Simulation summary

Compound & Symmetry & Case & Method & Remark & Result \\
\hline
trigonal Mn2Fe7 & P-3m1, trigonal & Br_i & r²SCAN & with the framework broken & binding energy of one added Br atom -3.75 eV \\
rhombohedral Ba3Ga4O9(10-11) & R-3m, rhombohedral & - & r²SCAN & perhaps lowered by a distortion & surface energy 0.7 J/m² \\
triclinic Pm15AsSe8O48 & P1, triclinic & - & r²SCAN & - & formation energy -2.4 eV per atom \\
orthorhombic Zr3InS(130) & Cmcm, orthorhombic & - & the study of adsorption in HSE06+D4 (starting from r2SCAN's structures) & - & adsorption energy of H by HSE06+D4 -1.24 eV \\
orthorhombic ZrSnTe4 & Cmc2_1, orthorhombic & - & rev-vdW-DF2 & - & density 6.30 g/cm³; energy above competing phases 37 meV/atom \\
tetragonal Cu2InAlSe4 & I-4, tetragonal & - & HSEsol & - & magnetic moment 0.0 μB per atom \\
tetragonal TaPd12In3(100) & I4/mmm, tetragonal & - & r²SCAN & - & surface energy 1.5 J/m² \\
triclinic Ta27S50 & P1, triclinic & - & r²SCAN & - & shear modulus 46 GPa; Young's modulus 112 GPa \\
Na2PbO2 & P-1 & - & r2SCAN+rVV10 & - & volume 16 Å³ per atom \\
tetragonal CsPb2Cl5(105) & I4/mcm, tetragonal & - & r2SCAN+rVV10 & - & surface energy 0.3 J/m² \\
Y7RhZr8N16 & P-1 & - & r²SCAN & - & magnetic moment 0.0 μB per atom \\
CrC & Fm-3m & - & GGA-PBEsol & - & density 6.46 g/cm³; energy above competing phases 251 meV/atom; states at Fermi level 0.92 per eV per atom \\
triclinic Li3Sb17S27 & P1, triclinic & - & r2SCAN+rVV10 & - & formation energy -0.4 eV per atom \\
hexagonal RbMo3S3(21-30) & P6_3/m, hexagonal & - & r²SCAN & - & surface energy 0.3 J/m² \\
tetragonal AgIn3Sb2Te2 & P-4m2, tetragonal & - & r²SCAN & - & shear modulus 18 GPa; Young's modulus 46 GPa \\
triclinic Zr6ZnO(201) & P-1, triclinic & - & r²SCAN & perhaps lowered by a distortion & surface energy 1.7 J/m² \\